DFT results

## NbTa4TiGe3 (space group R3)
DFT-PBEsol results
remark: doubtful
lattice parameter c: 17.13 Å